With PBEsol, we obtain for rhombohedral LaAlO3 (R-3c) (+1.6% biaxial strain in the (10-10) plane) (remark: without LO-TO splitting) an ω_max(Γ) of 730 1/cm.